Calculated properties

Formula  Case  Functional  Remark  Change in the ferromagnetic slab's spin magnetic moment on monolayer formation [μB per molecule]
bare Co(0001)  ordered monolayer of the carboxylic acid C13H10O2 (R-COOH → RCOO* + ½ H2, R = biphenyl-4-yl), 3.17 molecules per nm², 1 per cell  BEEF-vdW on rev-vdW-DF2 geometries  not checked against measurements; uncertain by about 0.2 μB  0.0